First-principles data

With r2SCAN on PBEsol geometries, we obtain for randomly placed Si atoms on Al sites in Al3Sc (Pm-3m) (12.0 per 100 lattice sites, or 16% of the Al sites) an approximate Sc share of the projected DOS at the Fermi level of 61 %, an approximate Al share of the projected DOS at the Fermi level of 29 % and an approximate Si share of the projected DOS at the Fermi level of 10 %. With r2SCAN on PBEsol geometries, we obtain for randomly distributed substitutional Zn on Si sites in TiSi2 (Fddd) (2.9 defects per 100 lattice sites, i.e. 4% of the Si sublattice) an approximate Ti share of the projected DOS at the Fermi level of 82 %, an approximate Si share of the projected DOS at the Fermi level of 16 % and an approximate Zn share of the projected DOS at the Fermi level of 2 %.